I4/mcm SrS2(100) on P-3m1 Ge2Sb2Te5(0001); r2SCAN+rVV10; work of separation: 0.429 J/m²; shortest distance across: 3.27 Å; interface dipole: -0.129 eV
Li(110)/MnSb(10-10) interface; r2SCAN+rVV10; work of separation: 1.87 J/m²; shortest distance across: 2.75 Å; contact potential: -1.43 eV
Ar(100) grown on SrBi<sub>2</sub>Ta<sub>2</sub>O<sub>9</sub>(100); r2SCAN+rVV10 with HSE06 band edges; valence offset (film less substrate): -2.63 eV; conduction offset (film less substrate): 4.05 eV
Ti<sub>5</sub>Te<sub>4</sub>(100) deposited on Cu<sub>2</sub>O(110); r2SCAN+rVV10 with HSE06 band edges (remark: this method failed a lab check: a barrier's change between two metals on one substrate); electron barrier: 0.525 eV; hole barrier: 1.43 eV
interface of Mg<sub>x</sub>Zn<sub>1−x</sub>O (x = 0.125) with ZnO on a (10−10) GaN substrate; HSE06 + SOC; electron barrier from the first layer into the second: -0.166 eV; computed first layer's gap: 2.74 eV; computed second layer's gap: 2.47 eV
LiPd(10-10)/Cu(111) interface; r2SCAN+rVV10; work of separation: 3.12 J/m²; shortest distance across: 2.40 Å; contact potential: -0.329 eV
ZnGa<sub>2</sub>O<sub>4</sub>(001) covered by Ag(111); r2SCAN+rVV10 (remark: this method failed a lab check: a work of adhesion's change between two substrates); work of separation: 1.00 J/m²; work of adhesion (at most twice the metal's surface energy): 1.00 J/m²; contact angle: 101 degrees
Pnma SrZrO3(001) on F-43m BAs(110); r2SCAN+rVV10 with HSE06 band edges; valence offset (film less substrate): -4.21 eV; conduction offset (film less substrate): -0.664 eV